{"formula": "a-SiO₂–MgO–B₂O₃ (61.5 mol% SiO₂, 35.9 mol% MgO, 2.6 mol% B₂O₃)", "xc": "r²SCAN with HSE06's shift", "remark": "a learned potential made the glass", "calculated optical band gap (Tauc) [eV]": 6.31, "n(633 nm)": 1.545}
{"formula": "a-La₀.₆₂Hf₀.₃₈O₁.₄₅N₀.₁₆", "xc": "r²SCAN with HSE06's shift", "remark": "a learned potential made the glass", "calculated optical band gap (Tauc) [eV]": 3.96, "n(633 nm)": 2.138}
{"formula": "a-Ge₂₉Si₁₄Te₅₇ (at.%)", "xc": "r²SCAN with HSE06's shift", "remark": "a learned potential made the glass; this method failed a lab check: Tauc gap, between like materials", "calculated optical band gap (Tauc) [eV]": 0.739}
{"formula": "a-As₂₀Si₅₀Te₃₀", "xc": "r²SCAN with HSE06's shift", "remark": "a learned potential made the glass", "n(1550 nm)": 3.421}
{"formula": "a-Al₀.₅₄La₀.₄₆O₀.₇₈N₀.₄₈", "xc": "r2SCAN", "remark": "a learned potential made the glass", "ε(0)": 19.1}
{"formula": "amorphous Hf54Al26Sc20 oxide", "xc": "r2SCAN", "remark": "a learned potential made the glass", "ε(0)": 16.0}
{"formula": "a-Ga₈As₁₂Se₈₀ (at.%)", "xc": "r²SCAN with HSE06's shift", "remark": "a learned potential made the glass", "n(1550 nm)": 2.762}
{"formula": "a-In₂O₃–SiO₂–MgO (47.1 mol% In₂O₃, 44.1 mol% SiO₂, 8.8 mol% MgO)", "xc": "r2SCAN", "remark": "a learned potential made the glass", "ε(0)": 11.6}
{"formula": "a-Ge₄₄Si₂₁Te₂₃Se₁₂ (at.%)", "xc": "r²SCAN with HSE06's shift", "remark": "a learned potential made the glass", "n(1550 nm)": 4.089}
{"formula": "a-Zr₀.₆₁Hf₀.₂₃Al₀.₁₆O₁.₀₆N₀.₅₇", "xc": "r2SCAN", "remark": "a learned potential made the glass", "ε(0)": 24.8}
{"formula": "B₂₅Cu₅₀Ni₂₅ amorphous alloy", "xc": "r2SCAN", "remark": "a learned potential made the glass", "dens. [g/cm3]": 8.128, "mean coordination": 11.6, "avg. bond length [Å]": 2.394, "energy of formation [eV per atom]": 0.0496}
{"formula": "amorphous Si58C42 at 2.481 g/cm³", "xc": "r²SCAN+rVV10", "remark": "a learned potential made the glass", "E [GPa]": 194, "avg. bond length [Å]": 2.005, "energy of formation [eV per atom]": 0.272, "pressure [GPa]": -8.6}
{"formula": "a-In₂O₃-SnO₂-Ga₂O₃ (molar ratio 48.1:47.3:4.6)", "xc": "r²SCAN+rVV10", "remark": "a learned potential made the glass", "dens. [g/cm3]": 6.767, "E [GPa]": 119, "average cation coordination": 5.69, "avg. bond length [Å]": 2.118, "energy of formation [eV per atom]": -1.80}
{"formula": "amorphous Al71Mg18K11 oxide", "xc": "r2SCAN", "remark": "a learned potential made the glass", "ε(0)": 7.89}
{"formula": "a-Ta₂O₅–TiO₂ (78.6 mol% Ta₂O₅, 21.4 mol% TiO₂)", "xc": "r2SCAN", "remark": "a learned potential made the glass", "ε(0)": 21.1}
{"formula": "a-ZrO₂–La₂O₃–Al₂O₃–Nb₂O₅ (54 mol% ZrO₂, 22.6 mol% La₂O₃, 18.2 mol% Al₂O₃, 5.1 mol% Nb₂O₅)", "xc": "r²SCAN with HSE06's shift", "remark": "a learned potential made the glass", "calculated optical band gap (Tauc) [eV]": 4.87, "n(633 nm)": 2.033}